Simulation summary

- Hf2AuZn6 in No. 164: r2SCAN meta-GGA Vzz(Hf) 15.7 ×10²¹ V/m², asymmetry parameter η of the Hf EFG tensor 0.00, magnitude of e²qQ/h at the Hf site 1278 MHz, maximum hafnium nuclear quadrupole resonance (NQR) frequency 274 MHz, Vzz(Zn) 2.32 ×10²¹ V/m², asymmetry parameter η of the Zn EFG tensor 0.74